At the r²SCAN+rVV10 level, face-centered cubic palladium(110)/cubic magnesium germanide (111) (remark: this method failed a lab check: work of separation) shows a work per unit area to separate the interface into two free surfaces of 3.21 J m⁻².
At the r²SCAN+rVV10 level, a zirconium(0001) coating on vanadium monoboride (111) (CrB type) shows a reversible work per unit area to separate the interface into two free surfaces of 4.49 J m⁻², an adhesion work (no more than twice the surface energy of the metal) of 3.90 J m⁻², a wetting angle θ of 0 deg and an interface distance d_int of 1.87 Å.
According to r²SCAN+rVV10, Pn-3m Cu2O(110) on R-3m Ca2PI(10-14) has a work per unit area to separate the interface into two free surfaces of 1.54 J m⁻², a minimum atom–atom distance between film and substrate of 2.11 Å and an interfacial dipole energy of 1.35 eV.
According to r²SCAN+rVV10, Al3Sc(111) on NaF(110) (rock salt structure) (remark: this method failed a lab check: a work of adhesion's change between two substrates) has a reversible work per unit area to separate the interface into two free surfaces of 0.66 J m⁻², an adhesion work (no more than twice the surface energy of the metal) of 0.66 J m⁻² and a wetting angle θ of 124 deg.
According to r²SCAN+rVV10, B3 aluminum antimonide (111)B/rhombohedral gallium oxide (0001) has a work per unit area to separate the interface into two free surfaces of 1.94 J m⁻², a minimum atom–atom distance between film and substrate of 1.76 Å and an interfacial dipole energy of 0.65 eV.
At the r²SCAN+rVV10 level, Fm-3m CaF2(110) on P21/m HfSe3(001) shows a work per unit area to separate the interface into two free surfaces of 0.33 J m⁻², a minimum atom–atom distance between film and substrate of 3.16 Å and an interfacial dipole energy of 0.06 eV.
According to r²SCAN+rVV10, hexagonal ruthenium(0001)/cubic tantalum carbide (100) has a work per unit area to separate the interface into two free surfaces of 3.41 J m⁻², a minimum atom–atom distance between film and substrate of 2.04 Å and a contact potential difference Φ(film) − Φ(substrate) of 1.64 eV.
At the r²SCAN+rVV10 level, P21/c Pb2O3(100) on Pnma YScO3(001) shows a work per unit area to separate the interface into two free surfaces of 1.11 J m⁻², a minimum atom–atom distance between film and substrate of 2.21 Å and an interfacial dipole energy of -0.09 eV.
According to r²SCAN+rVV10, a rhodium(001) coating on V-ended trivanadium silicide (001) (A15 type) (remark: this method failed its lab check) has a reversible work per unit area to separate the interface into two free surfaces of 5.99 J m⁻², an adhesion work (no more than twice the surface energy of the metal) of 5.99 J m⁻² and a wetting angle θ of 19 deg.
At the r²SCAN+rVV10 level, monoclinic HgCdO2(11-1)/monoclinic magnesium molybdate (010) shows a work per unit area to separate the interface into two free surfaces of 0.48 J m⁻², a minimum atom–atom distance between film and substrate of 2.03 Å and an interfacial dipole energy of -0.25 eV.
According to r²SCAN+rVV10, a thallium(0001) coating on scandium diboride (10−11) (aluminium diboride type) has a reversible work per unit area to separate the interface into two free surfaces of 1.34 J m⁻², an adhesion work (no more than twice the surface energy of the metal) of 0.94 J m⁻², a wetting angle θ of 0 deg and an interface distance d_int of 2.46 Å.
According to r²SCAN+rVV10, P42/mnm MoO2(101) on P42/mnm MgF2(110) (remark: this method failed a lab check: work of separation) has a work per unit area to separate the interface into two free surfaces of 1.08 J m⁻².
At the r²SCAN+rVV10 level, Pm-3m Cu3Au(100) on P63/mmc NiSb(10-11) shows a work per unit area to separate the interface into two free surfaces of 2.81 J m⁻², a minimum atom–atom distance between film and substrate of 2.29 Å and a contact potential difference Φ(film) − Φ(substrate) of 0.02 eV.
According to r²SCAN+rVV10, CsCl-type TbMg(110)/orthorhombic germanium selenide (001) (remark: this method failed a lab check: work of separation) has a work per unit area to separate the interface into two free surfaces of 2.55 J m⁻².
At the r²SCAN+rVV10 level, tetragonal Nb3B2(100)/cubic TiW(100) [bcc (100)] shows a work per unit area to separate the interface into two free surfaces of 5.13 J m⁻², a minimum atom–atom distance between film and substrate of 2.37 Å and a contact potential difference Φ(film) − Φ(substrate) of -0.35 eV.
According to r²SCAN+rVV10, Pm-3m Pd3Sn(110) on Fd-3m ZnAl2O4(110) (remark: this method failed a lab check: work of separation) has a work per unit area to separate the interface into two free surfaces of 1.43 J m⁻².
According to r²SCAN+rVV10, 413 MAX phase AlTi4N3(0001)/orthorhombic cobalt digermanide (111) has a work per unit area to separate the interface into two free surfaces of 3.97 J m⁻², a minimum atom–atom distance between film and substrate of 2.42 Å and a contact potential difference Φ(film) − Φ(substrate) of 0.23 eV.
According to r²SCAN+rVV10, Pu2C3-type yttrium sesquicarbide (110)/cubic FeCo(110) has a work per unit area to separate the interface into two free surfaces of 2.66 J m⁻², a minimum atom–atom distance between film and substrate of 2.05 Å and a contact potential difference Φ(film) − Φ(substrate) of -1.92 eV.
According to r²SCAN+rVV10, Cu(111) on MoC(10−11) (tungsten carbide structure) has a reversible work per unit area to separate the interface into two free surfaces of 3.19 J m⁻², an adhesion work (no more than twice the surface energy of the metal) of 3.19 J m⁻², a wetting angle θ of 44 deg and an interface distance d_int of 2.12 Å.
At the r²SCAN+rVV10 level, Fddd TiSi2(001) on P4mm PbTiO3(100) (remark: this method failed a lab check: work of separation) shows a work per unit area to separate the interface into two free surfaces of 1.68 J m⁻².
At the r²SCAN+rVV10 level, cubic strontium titanate (100)/monoclinic zinc diarsenide (100) shows a work per unit area to separate the interface into two free surfaces of 0.63 J m⁻², a minimum atom–atom distance between film and substrate of 2.01 Å and an interfacial dipole energy of -0.42 eV.
At the r²SCAN+rVV10 level, cubic ScPd3(100)/cubic indium phosphide (110) (remark: this method failed a lab check: work of separation) shows a work per unit area to separate the interface into two free surfaces of 2.46 J m⁻².
According to r²SCAN+rVV10, tetragonal diplatinum silicide (112)/tetragonal AlGaAs2(100) [zincblende (110)] (remark: this method failed a lab check: work of separation) has a work per unit area to separate the interface into two free surfaces of 1.94 J m⁻².
According to r²SCAN+rVV10, half-Heusler TaRuSb(110)/α-CaF2(110) has a work per unit area to separate the interface into two free surfaces of 0.94 J m⁻², a minimum atom–atom distance between film and substrate of 1.98 Å and an interfacial dipole energy of 2.45 eV.